{"formula": "α-cristobalite SiO2(101) with 4.9 single silanols per nm²", "case": "surface O atom (bonded to H and Si, and to Hf of the adsorbate; level with the adsorbate-free surface's top heavy atom) beside the adsorbed product of the step O-Hf(OMe)3* + H2S → O-Hf(OMe)2(SH)* + MeOH (earlier: Hf(OMe)4 monomer binds at O-H and loses OMe as MeOH), coverage 0.61 per nm²", "xc": "PBEsol ΔSCF on r2SCAN+rVV10 geometries", "remark": "its lab check passed, but had no case like this; the product may have lower forms", "O 1s core ionization energy (relative to the vacuum level of the surface with no adsorbate, calibrated using one experimental peak) [eV]": 539.27, "O 1s BE shift from the substrate signal [eV]": 1.33}